Simulation summary

| crystal | symmetry | case | method | remark | result |
|---|---|---|---|---|---|
| monoclinic Zr2PSeS | P2/m, monoclinic | - | DFT (r2SCAN) | - | calculated bandgap energy 0.00 eV |
| trigonal Cd2SSe | P3m1, trigonal | - | Stillinger-Weber (force field) | - | total energy with respect to the P-4m2 structure 1.66 meV/atom |
| SnGeSTe | R3m | - | AM05 | doubtful: it includes the strain energy of another functional's geometry | E_form -0.21 eV atom⁻¹ |
| chalcopyrite zinc tin nitride | I-42d, tetragonal | at 2.5 gigapascals | DFT (PBEsol) | without LO-TO splitting | highest optical phonon frequency at Γ 652 cm-1 |